Relaxed structures from a DFT study of Mg on Zr's site next to Si on Zr's site in ZrO2 (P21/c)

They can include metastable forms, forms that only their symmetry keeps from distorting, and reference structures, such as a clean host or a free molecule. Many lattices were held, and may come from another functional. Learned potentials proposed many of the starting structures, and made any amorphous part.

A supercell with the defect (1 Mg, 48 O, 1 Si and 22 Zr atoms, charge -2), relaxed in r2SCAN:
72
Lattice="-6.0151 5.2249 5.2704 -6.0151 -5.2249 5.2704 3.43 0 10.5114" pbc="T T T"
O -3.229 1.06 3.493
Mg -1.702 -0.2 3.875
Zr -4.62 -2.838 4.183
Zr -4.643 2.402 4.213
O -2.955 -1.728 4.481
O -1.037 1.293 5.183
O -5.786 -1.271 5.449
O -0.562 -1.305 5.423
O -5.809 3.952 5.41
O -3.898 -3.532 6.089
O -3.895 1.727 6.077
Zr -2.207 -2.341 6.331
Zr -7.301 -2.379 6.417
Zr -2.147 2.818 6.375
Zr 0.084 0.2 6.747
Zr -5.13 0.267 6.803
O -3.428 -0.883 7.116
O -1.485 1.32 7.73
O -6.734 1.402 7.725
O -6.614 -3.81 7.758
O -6.22 -1.294 8.044
O -1.059 -1.326 7.979
O -6.313 3.941 8.003
O -4.318 -4.323 8.703
O -9.491 0.872 8.693
O -4.398 0.938 8.675
O 0.836 0.889 8.69
Zr -7.768 -0.205 9.023
Zr -2.639 -0.22 9.016
Zr 2.546 -0.231 8.961
Zr -5.547 -2.853 9.446
Zr -0.419 2.336 9.398
Zr -5.59 2.466 9.393
O -8.995 -1.644 9.802
O -3.921 -1.644 9.764
O -3.849 3.545 9.754
O -2.077 1.403 10.194
O -7.093 1.287 10.393
O -1.569 -1.351 10.513
O -6.642 -1.249 10.671
O -4.7 -3.539 11.316
O -4.727 1.687 11.303
O 0.304 1.688 11.404
Zr -3.003 -2.359 11.617
Zr -2.994 2.746 11.573
Zr -11.147 0.219 12.095
Zr -5.947 0.25 12.058
O 0.588 -0.749 12.308
O -9.421 -0.927 12.403
O -4.28 -0.914 12.379
O -4.224 4.27 12.367
Si -0.288 0.621 12.507
O -1.905 1.12 12.816
O -2.372 -3.992 12.993
O -7.527 1.345 13.03
O -7.059 -1.364 13.295
O -1.93 3.763 13.281
O -2.056 -1.517 13.37
O -5.145 0.933 13.931
Zr -3.491 -0.313 14.259
Zr -8.64 -0.23 14.265
Zr -6.443 2.439 14.675
O -4.714 -1.731 15.05
O -4.709 3.534 15.021
O -2.784 1.263 15.556
O -2.829 -3.957 15.66
O -7.952 1.238 15.653
O -7.488 -1.281 15.915
O -5.658 1.738 16.605
Zr -4.067 2.99 16.948
Zr -6.827 0.206 17.299
O -5.127 -0.927 17.649

A supercell with the defect (1 Mg, 48 O, 1 Si and 22 Zr atoms, charge -2), relaxed in HSE06:
72
Lattice="-6.0151 5.2249 5.2704 -6.0151 -5.2249 5.2704 3.43 0 10.5114" pbc="T T T"
O -3.205 1.102 3.478
Mg -1.715 -0.205 3.892
Zr -4.624 -2.85 4.185
Zr -4.64 2.404 4.218
O -2.976 -1.723 4.505
O -1.022 1.301 5.182
O -0.573 -1.311 5.433
O -5.826 3.948 5.421
O -5.798 -1.276 5.46
O -3.882 -3.561 6.068
O -3.882 1.71 6.061
Zr -2.211 -2.345 6.329
Zr -7.304 -2.369 6.419
Zr -2.151 2.82 6.376
Zr 0.087 0.199 6.751
Zr -5.126 0.27 6.805
O -3.439 -0.902 7.135
O -6.579 -3.788 7.739
O -1.474 1.32 7.723
O -6.72 1.411 7.714
O -1.071 -1.326 7.983
O -6.324 3.946 8.01
O -6.234 -1.281 8.054
O -4.304 -4.307 8.686
O -9.479 0.894 8.669
O 0.843 0.903 8.672
O -4.388 0.956 8.655
Zr -7.776 -0.204 9.025
Zr -2.645 -0.224 9.013
Zr 2.539 -0.236 8.958
Zr -5.541 -2.852 9.447
Zr -0.419 2.334 9.395
Zr -5.585 2.466 9.393
O -9.01 -1.619 9.826
O -3.94 -1.624 9.783
O -3.858 3.562 9.775
O -2.071 1.406 10.183
O -7.079 1.289 10.382
O -1.59 -1.374 10.5
O -6.656 -1.249 10.68
O -4.688 -3.56 11.295
O -4.716 1.672 11.283
O 0.32 1.683 11.385
Zr -3.013 -2.364 11.612
Zr -2.998 2.751 11.565
Zr -11.141 0.221 12.096
Zr -5.935 0.251 12.057
O 0.578 -0.744 12.324
O -9.434 -0.949 12.427
O -4.289 -0.929 12.393
O -4.239 4.254 12.385
Si -0.274 0.64 12.506
O -1.884 1.125 12.812
O -2.364 -4.008 12.982
O -7.511 1.341 13.022
O -7.072 -1.366 13.302
O -1.948 3.756 13.291
O -2.087 -1.54 13.383
O -5.133 0.943 13.914
Zr -3.498 -0.325 14.263
Zr -8.644 -0.232 14.263
Zr -6.439 2.435 14.673
O -4.722 3.551 15.04
O -4.726 -1.718 15.065
O -2.757 1.244 15.54
O -2.816 -3.961 15.65
O -7.936 1.231 15.643
O -7.498 -1.284 15.922
O -5.649 1.733 16.591
Zr -4.078 3.004 16.955
Zr -6.821 0.211 17.296
O -5.137 -0.939 17.668

A supercell with the defect (1 Mg, 48 O, 1 Si and 22 Zr atoms, charge -2), relaxed in PBEsol:
72
Lattice="-6.0151 5.2249 5.2704 -6.0151 -5.2249 5.2704 3.43 0 10.5114" pbc="T T T"
O -3.235 1.057 3.5
Mg -1.698 -0.207 3.875
Zr -4.624 -2.849 4.184
Zr -4.648 2.4 4.212
O -2.96 -1.739 4.487
O -1.031 1.3 5.19
O -5.789 -1.27 5.449
O -0.56 -1.307 5.428
O -5.813 3.953 5.406
O -3.896 -3.536 6.088
O -3.892 1.728 6.075
Zr -2.208 -2.337 6.332
Zr -7.298 -2.372 6.417
Zr -2.145 2.828 6.375
Zr 0.082 0.207 6.751
Zr -5.132 0.274 6.802
O -3.433 -0.884 7.119
O -1.485 1.323 7.731
O -6.733 1.401 7.727
O -6.607 -3.805 7.757
O -6.22 -1.294 8.044
O -1.064 -1.325 7.98
O -6.303 3.934 7.998
O -4.314 -4.321 8.7
O -9.488 0.872 8.688
O -4.396 0.939 8.673
O 0.837 0.89 8.686
Zr -7.765 -0.211 9.024
Zr -2.639 -0.224 9.013
Zr 2.547 -0.236 8.958
Zr -5.544 -2.856 9.449
Zr -0.425 2.333 9.397
Zr -5.593 2.456 9.394
O -8.997 -1.644 9.804
O -3.925 -1.639 9.771
O -3.852 3.544 9.753
O -2.079 1.4 10.194
O -7.091 1.285 10.395
O -1.571 -1.356 10.51
O -6.643 -1.245 10.672
O -4.693 -3.543 11.312
O -4.726 1.689 11.299
O 0.308 1.693 11.394
Zr -3.003 -2.355 11.618
Zr -2.996 2.758 11.569
Zr -11.149 0.225 12.094
Zr -5.947 0.259 12.06
O 0.601 -0.756 12.307
O -9.422 -0.925 12.404
O -4.285 -0.918 12.384
O -4.226 4.273 12.367
Si -0.296 0.618 12.501
O -1.919 1.138 12.82
O -2.37 -3.988 12.995
O -7.525 1.346 13.032
O -7.062 -1.364 13.295
O -1.932 3.768 13.28
O -2.056 -1.514 13.37
O -5.146 0.931 13.93
Zr -3.496 -0.321 14.262
Zr -8.639 -0.236 14.265
Zr -6.448 2.433 14.675
O -4.712 3.532 15.017
O -4.718 -1.733 15.053
O -2.782 1.26 15.558
O -2.826 -3.959 15.661
O -7.951 1.235 15.655
O -7.49 -1.28 15.912
O -5.654 1.736 16.6
Zr -4.061 2.992 16.942
Zr -6.827 0.213 17.299
O -5.129 -0.929 17.652

A supercell with the defect (1 Mg, 48 O, 1 Si and 22 Zr atoms, charge -2), relaxed in RPBE:
72
Lattice="-6.0151 5.2249 5.2704 -6.0151 -5.2249 5.2704 3.43 0 10.5114" pbc="T T T"
O -3.275 1.007 3.524
Mg -1.687 -0.2 3.854
Zr -4.617 -2.832 4.182
Zr -4.653 2.399 4.213
O -2.934 -1.749 4.457
O -1.048 1.293 5.186
O -5.776 -1.267 5.443
O -0.548 -1.298 5.417
O -5.795 3.96 5.401
O -3.912 -3.505 6.112
O -3.911 1.749 6.101
Zr -2.202 -2.336 6.328
Zr -7.303 -2.385 6.418
Zr -2.143 2.82 6.374
Zr 0.087 0.207 6.747
Zr -5.133 0.269 6.804
O -3.416 -0.863 7.094
O -1.495 1.322 7.734
O -6.749 1.395 7.732
O -6.643 -3.828 7.771
O -6.208 -1.307 8.038
O -1.048 -1.328 7.979
O -6.292 3.929 7.992
O -4.33 -4.337 8.719
O -9.507 0.846 8.72
O -4.41 0.918 8.696
O 0.828 0.876 8.709
Zr -7.763 -0.209 9.022
Zr -2.633 -0.221 9.015
Zr 2.55 -0.227 8.963
Zr -5.549 -2.857 9.45
Zr -0.422 2.332 9.401
Zr -5.592 2.46 9.392
O -3.902 -1.661 9.746
O -3.841 3.531 9.73
O -8.979 -1.673 9.776
O -2.083 1.395 10.204
O -7.103 1.284 10.401
O -1.545 -1.324 10.527
O -6.628 -1.245 10.667
O -4.707 -3.52 11.336
O -4.734 1.702 11.325
O 0.287 1.694 11.423
Zr -2.99 -2.346 11.618
Zr -2.992 2.751 11.576
Zr -11.149 0.225 12.092
Zr -5.95 0.254 12.062
O 0.606 -0.758 12.293
O -4.21 4.289 12.349
O -9.406 -0.902 12.377
O -4.27 -0.904 12.37
Si -0.318 0.594 12.51
O -1.947 1.128 12.821
O -2.38 -3.97 13.001
O -7.538 1.349 13.034
O -7.047 -1.365 13.292
O -1.918 3.769 13.277
O -2.014 -1.483 13.357
O -5.155 0.922 13.952
Zr -3.486 -0.311 14.26
Zr -8.638 -0.231 14.263
Zr -6.445 2.437 14.676
O -4.706 -1.745 15.037
O -4.696 3.518 15
O -2.806 1.273 15.569
O -2.84 -3.955 15.667
O -7.967 1.245 15.657
O -7.479 -1.274 15.91
O -5.667 1.747 16.624
Zr -4.056 2.982 16.939
Zr -6.832 0.21 17.303
O -5.118 -0.913 17.63
